Simulation summary

Compound & Symmetry & Theory & Remark & Result \\
\hline
Fe₃Zn₄ & I4/mmm, #139 & r²SCAN & - & intensity reflection coefficient at 450 nm 49 %; intensity reflection coefficient at 550 nm 56 %; intensity reflection coefficient at 633 nm 60 %; intensity reflection coefficient at 650 nm 61 % \\
TiSi2O6 & Pbca & r2SCAN shifted to the HSE06 gap & - & long-wavelength limit of the optical refractive index n_∞ 1.66; high-frequency dielectric constant 2.74; refractive index at 589 nm 1.68; birefringence in the long-wavelength limit 0.056; birefringence Δn at 589 nm 0.062; Abbe number 42 \\
Y₃Zn₉Al₂ & Immm, #71 & r²SCAN & - & plasma energy 4.05 eV; v_F,rms 5.46 ×10⁵ m/s; bulk resistivity × electron mean free path 17.4 ×10⁻¹⁶ Ω m²; minimum plasma frequency 3.47 eV; plasma frequency along the direction where it is highest 4.77 eV; resistivity scaling figure of merit ρλ for the best axis 13.1 ×10⁻¹⁶ Ω m² \\
Lu2Ti2O7 & P21 & r2SCAN + SOC & - & SOC-induced valence-band spin splitting 3 meV; valence-band spin-splitting coefficient α 0.05 eV Å; conduction-band spin splitting 1 meV \\
NiRuGe₂ & Pmc2₁, #26 & r²SCAN & - & ρ × λ (worst axis) 106 ×10⁻¹⁶ Ω m² \\
Sr2MgZn3Ga4 & P-4m2 & r²SCAN & - & average Bader volume of Sr 19.5 Å³; average Bader volume of Mg 7.4 Å³; average Bader volume of Zn 20.6 Å³; average Bader volume of Ga 25.5 Å³ \\
Sc4Ir2CuZn & R-3m & r²SCAN & - & absorption cross section per unit volume of a small sphere in water from 400 to 700 nm 19 μm²/μm³; absorption cross section per unit volume of a small sphere in water from 700 to 1350 nm 8.7 μm²/μm³ \\
Cs₄Bi₂CuCl₁₂ & C2/m, #12 & r2SCAN+rVV10 & - & Cu-projected spin moment magnitude from a calculation with spin-orbit coupling 0.52 μ_B \\
NaBaUO₄ & I4mm, #107 & HSE06 & - & maximum absolute local magnetic moment on U (atomic-sphere integration) 0.83 μ_B \\
MnB (manganese monoboride) & I4₁/amd, #141 & r²SCAN & - & ε_2 at 3 eV excluding the intraband (Drude) term 13; ε_2 at 5 eV excluding the intraband (Drude) term 9.9 \\
Ta₂Nb & I4/mmm, #139 & r²SCAN & - & atomic volume 18.0 Å³ per atom \\
MgPdPtZn & F-43m, #216 & r²SCAN & - & Pd 4d partial density of states at the Fermi level per eV per Pd atom 0.27; Pt 5d partial density of states at the Fermi level per eV per Pt atom 0.24; Zn 3d partial density of states at the Fermi level per eV per Zn atom 0.007 \\
EuMgCd & P-62m, #189 & r²SCAN & - & spontaneous magnetization 1.07 T; electron spin polarisation at ε_F 25 % \\
Ba₂Cu₃ & R-3m, #166 & r²SCAN & metallic, and in good metals electrons carry most of the heat & ratio of bulk to shear moduli (K/G) 2.16; longitudinal speed of sound 3.04 km s⁻¹; transverse speed of sound 1.62 km s⁻¹; mean acoustic wave velocity 1.81 km s⁻¹; Debye temperature 176 K; minimum lattice contribution to the thermal conductivity 0.37 W/mK \\
Rb2HI & R-3m & r2SCAN+rVV10 & - & atomic volume 37.3 Å³ per atom \\
CaY2In9 & P4/mmm & r²SCAN & - & occupation n_4d per Y atom 2.3; occupied Y 4d band center relative to the Fermi level -2.21 eV; occupation n_5s per In atom 1.2; occupied In 5s band center relative to the Fermi level -5.39 eV; occupation n_5p per In atom 2.0; occupied In 5p band center relative to the Fermi level -3.01 eV \\
Sc₅AgZn₄ & P4/mmm, #123 & r²SCAN & - & intensity reflection coefficient at 450 nm 45 %; intensity reflection coefficient at 550 nm 46 %; intensity reflection coefficient at 633 nm 48 %; intensity reflection coefficient at 650 nm 49 % \\
orthorhombic yttrium orthoaluminate & - & r²SCAN & - & m_e*[100] 1.1 m_e; effective electron mass in the b direction 2.7 m_e; electron effective mass along the c axis 4.3 m_e \\
EuNi₂V₂O₈ & R-3, #148 & r2SCAN+U & - & magnetization M 0.54 μ_B/atom \\
LaSe₂F & Cm, #8 & r²SCAN & - & occupation n_5d per La atom 1.3; band center ε_5d − E_VBM of occupied La states -3.75 eV; occupation n_4f per La atom 0.2; band center ε_4f − E_VBM of occupied La states -3.07 eV; occupation n_4p per Se atom 4.3; band center ε_4p − E_VBM of occupied Se states -2.67 eV \\
Cs6SrBr8 & R-3 & r2SCAN+rVV10 & - & incompressibility 15 GPa \\
LaCu₄As₃ & P4/mmm, #123 & r²SCAN & - & La 5d partial density of states at the Fermi level per eV per La atom 0.34; La 4f partial density of states at the Fermi level per eV per La atom 0.10; Cu 3d partial density of states at the Fermi level per eV per Cu atom 0.16; As 4s partial density of states at the Fermi level per eV per As atom 0.020; As 4p partial density of states at the Fermi level per eV per As atom 0.46 \\
Sc₆MnIn₂ & P-62m, #189 & r²SCAN & - & ε_1 at 633 nm 0.94; optical dielectric constant (imaginary part, 633 nm) 13 \\
NaMgPuCl₆ & P-31c, #163 & r2SCAN+rVV10 & - & spontaneous magnetization 0.25 T \\
Ca₄Ag₃Au & Pmm2, #25 & r²SCAN & - & ε_1 at 633 nm -8.9; optical dielectric constant (imaginary part, 633 nm) 10 \\
Mn₃Pd₁₂Si & P4/mmm, #123 & r²SCAN & - & Mn 3d partial density of states at the Fermi level per eV per Mn atom 0.22; Pd 4d partial density of states at the Fermi level per eV per Pd atom 0.79; Si 3p partial density of states at the Fermi level per eV per Si atom 0.23 \\
SrVOF₅ & Pbcm, #57 & r2SCAN shifted to the HSE06 gap & - & a-axis refractive index at 589 nm 1.72; n (E ∥ b, λ = 589 nm) 1.70; refractive index n_c at 589 nm 1.63 \\
LaPdPtIn & P-6m2, #187 & r²SCAN & metallic, and in good metals electrons carry most of the heat & ratio of bulk to shear moduli (K/G) 2.88; longitudinal speed of sound 3.70 km s⁻¹; transverse speed of sound 1.80 km s⁻¹; mean acoustic wave velocity 2.02 km s⁻¹; Debye temperature 215 K; minimum lattice contribution to the thermal conductivity 0.52 W/mK \\
Rb₂SrI₃Br & Immm, #71 & r2SCAN+rVV10 & - & shortest Sr–Br distance 2.92 Å; shortest Sr–I distance 3.13 Å; shortest Rb–I distance 3.55 Å \\
HfTiNi₄ & F-43m, #216 & r²SCAN & - & single-crystal elastic constant C11 311 GPa; single-crystal elastic constant C12 140 GPa; single-crystal elastic constant C44 80.2 GPa \\
U₂SbN₂ & I4/mmm, #139 & r²SCAN & - & ε_1 at 633 nm 11; optical dielectric constant (imaginary part, 633 nm) 13 \\
ScCo₃Si₂ & C2/m, #12 & r²SCAN & - & spontaneous magnetization 0.12 T; electron spin polarisation at ε_F 17 % \\